First-principles data

compound	symmetry	system	experimental value	method	remark	result
tetragonal SrPtNiGa2 intermetallic	P4/nmm, tetragonal	neutral Ni(Ga) (4-fold site), 30-atom host supercell	-	r²SCAN+rVV10	-	density of states within about 0.4 eV of the Fermi level 0.522 states/eV per atom
tetragonal V2MoAl intermetallic	P4_2/mmc, tetragonal	Cr(Mo), sublattice concentration 1/8	-	HSE06	-	substitution energy 1.33 eV
rhombohedral Zr3Pd4 intermetallic	R-3, rhombohedral	In(Pd) (site 2 of 3), sublattice concentration 1/16	-	AM05	doubtful: it includes the strain energy of another functional's geometry	substitution energy 0.89 eV
tetragonal Rh5Pt intermetallic	P4/mmm, tetragonal	(110)-oriented surface, film 7.6 angstroms in thickness	-	r²SCAN	-	mean distance to the nearest neighbour 2.638 Å; distance between the film's outermost nuclei 5.710 Å; shortest distance between two atoms 2.605 Å
SrV2O6	C2/m	(010) surface, 3.6 Å film	-	r²SCAN+D3(BJ)	-	ionization potential 7.29 eV
trigonal Ti2Pd3Te8Se2	P3m1, trigonal	neutral Te(Pd) (site 3 of 3), 45-atom cell, chemical potentials of the pure elements	-	rVV10	-	defect formation energy 1.37 eV
2H-barium nickelate	-	Mo(Ni), sublattice concentration 1/6	-	PBEsol	-	net spin moment of the cell 2 μB; largest spin moment on one atom 0.623 μB
half-Heusler MnPtSn	-	-	saturation moment per atom = 1.17 μB (ground state)	optB88-vdW	-	net moment 1.21 μB per atom
Ba2AgCu	Pmc21	La substituting for Ba (next to 4 Ag and 3 Cu), 1 in 16	-	r²SCAN+SOC	-	density of states within about 0.4 eV of the Fermi level 0.716 states/eV per atom
monoclinic Mg4AlGa3Te4Se6	Cm, monoclinic	-	-	PET-OMAD-S+D3(BJ) (machine-learned potential)	-	bulk modulus 45 GPa
In2F3	C2/m	-	-	MGGAC	-	calculated smallest direct gap 2.310 eV
orthorhombic Al6PAs5	C222, orthorhombic	neutral Va(Al) (next to 4 As), 48-atom host supercell	-	PBEsol	doubtful: the moment doesn't fit the electron count, so bands are partly filled on this k-mesh	calculated widest gap near the Fermi level 1.015 eV; calculated gap between filled and empty levels 0.000 eV
Na2US3	C2/m	(010) surface, 17.8 Å film	-	PBEsol	-	surface energy 1.10 J/m²
C15 TaV2	-	Ca(Ta), sublattice concentration 1/8	-	PBEsol	-	density of states within about 0.4 eV of the Fermi level 1.358 states/eV per atom
CuSbTe	P213	Se substituting for Te, 1 in 8	-	HSE06	doubtful: it includes the strain energy of another functional's geometry	substitution energy -0.16 eV
tetragonal ScRhPtSn intermetallic	I-4m2, tetragonal	(100)-oriented surface, film 4.2 angstroms in thickness	-	r²SCAN	-	density of states within about 0.2 eV of the Fermi level 0.445 states/eV per atom